DFT results

Mg5Zn2O7 in No. 139 (+2.4% [001] uniaxial strain) was studied in rigid-ion Morse (force field), where its energy relative to the unstrained cell equals 3.652 meV/atom and its uniaxial stress, positive in tension equals 4.962 GPa. Within PET-MAD-S 1.6 (machine-learned potential), WMo2C3 in No. 187 (+1% [1-100] uniaxial strain) is found to have an energy relative to the unstrained cell of 1.492 meV/atom and a uniaxial stress, positive in tension of 4.637 GPa. Ti5Al2C3 in R-3m (+2% uniaxial strain along [1-100], other dimensions held) was studied in CHGNet 0.3.0 (machine-learned potential), where its energy relative to the unstrained cell equals 3.127 meV/atom and its uniaxial stress, positive in tension equals 3.811 GPa. Ruddlesden-Popper Ba2ZrS4 (+0.5% equibiaxial strain in (001)) was studied in PBEsol, where its energy relative to the unstrained cell equals 0.524 meV/atom and its mean in-plane stress, positive in tension equals 0.658 GPa. Within PBE+D2, MoSeTe in No. 186 (+0.5% equibiaxial strain in (0001)) is found to have an energy relative to the unstrained cell of 0.663 meV/atom and a mean in-plane stress, positive in tension of 0.924 GPa. Within PET-OMat-S (machine-learned potential), Pt5Se4 in No. 14 (-1.5% equibiaxial strain in (001)) is found to have an energy relative to the unstrained cell of 5.757 meV/atom and a mean in-plane stress, positive in tension of -3.344 GPa. Within PBE+D4, ordered CdS0.5Se0.5 in No. 156 ((0001) plane strained biaxially by +2.25%, remaining dimensions unchanged) is found to have an energy relative to the unstrained cell of 9.831 meV/atom and a mean in-plane stress, positive in tension of 2.479 GPa. Within PET-OMAD-S (machine-learned potential), ZrNb3Mo2N6 in No. 156 ((0001) plane strained biaxially by +2.4%, remaining dimensions unchanged) is found to have an energy relative to the unstrained cell of 23.90 meV/atom and a mean in-plane stress, positive in tension of 14.30 GPa. ordered Cd0.5Hg0.5S in No. 156 (+2% [11-20] uniaxial strain) was studied in LDA, where its energy relative to the unstrained cell equals 1.378 meV/atom and its uniaxial stress, positive in tension equals 0.917 GPa. Within PET-MAD-S 1.6 (machine-learned potential), Ti4CN3 in No. 47 (-1% equibiaxial strain in (010)) is found to have an energy relative to the unstrained cell of 3.736 meV/atom and a mean in-plane stress, positive in tension of -6.351 GPa. Within r2SCAN+D3(BJ), Na2O in Fm-3m (+1.5% shear strain between [001] and [110]) is found to have an energy relative to the unstrained cell of 0.246 meV/atom and a shear stress of 0.465 GPa. tin difluoride in No. 92 (+2% equibiaxial strain in (110)) was studied in CHGNet 0.3.0 (machine-learned potential), where its energy relative to the unstrained cell equals 1.374 meV/atom and its mean in-plane stress, positive in tension equals 0.433 GPa. Ni3Fe in C2/m (-0.5% biaxial strain in the (001) plane) was studied in MACE-MPA-0 (machine-learned potential), where its energy relative to the unstrained cell equals 0.510 meV/atom and its mean in-plane stress, positive in tension equals -1.480 GPa. Within PET-OMAD-S (machine-learned potential), In6P5As in No. 6 (+1% equibiaxial strain in (001)) is found to have an energy relative to the unstrained cell of 2.170 meV/atom and a mean in-plane stress, positive in tension of 1.312 GPa. trigermanium tetranitride in No. 159 (-1.6% equibiaxial strain in (0001)) was studied in r²SCAN, where its energy relative to the unstrained cell equals 7.549 meV/atom and its mean in-plane stress, positive in tension equals -6.150 GPa. A sheet of AuHO2 (uniaxial strain of +0.75% parallel to the shortest primitive vector) was studied in PBE, where its energy relative to the unstrained cell equals 0.503 meV/atom and its uniaxial stress, positive in tension equals 0.624 N/m. TaWMoP3 in No. 38 (+2.4% [100] uniaxial strain) was studied in PET-MAD-S 1.6 (machine-learned potential), where its energy relative to the unstrained cell equals 9.274 meV/atom and its uniaxial stress, positive in tension equals 8.590 GPa. Within PET-MAD-S 1.6 (machine-learned potential), tellurium in No. 221 (-1% equibiaxial strain in (001)) is found to have an energy relative to the unstrained cell of 2.113 meV/atom and a mean in-plane stress, positive in tension of -1.077 GPa. rhombohedral bismuth iron oxide in No. 161 ((0001) plane strained biaxially by +3%, remaining dimensions unchanged) was studied in PBEsol (remark: doubtful), where its energy relative to the unstrained cell equals 21.45 meV/atom. Within MACE-MPA-0 (machine-learned potential), In5GaAs6 in No. 8 (+2.4% equibiaxial strain in (001)) is found to have an energy relative to the unstrained cell of 10.41 meV/atom and a mean in-plane stress, positive in tension of 2.340 GPa. Within SevenNet-l3i5 (machine-learned potential), PdNiGe2 in No. 26 (-2.25% [010] uniaxial strain) is found to have an energy relative to the unstrained cell of 1.409 meV/atom and a uniaxial stress, positive in tension of -1.292 GPa. lithium indium ditelluride in No. 160 (-1% equibiaxial strain in (0001)) was studied in PBEsol, where its energy relative to the unstrained cell equals 1.365 meV/atom and its mean in-plane stress, positive in tension equals -0.620 GPa. Within PBEsol, alpha-Si3N4 in P31c (-2% uniaxial strain along [1-100]) is found to have an energy relative to the unstrained cell of 4.339 meV/atom and a uniaxial stress, positive in tension of -6.532 GPa. TaWSi4 in C2/m (-1.5% uniaxial strain along [100]) was studied in SevenNet-l3i5 (machine-learned potential), where its energy relative to the unstrained cell equals 2.993 meV/atom and its uniaxial stress, positive in tension equals -4.565 GPa.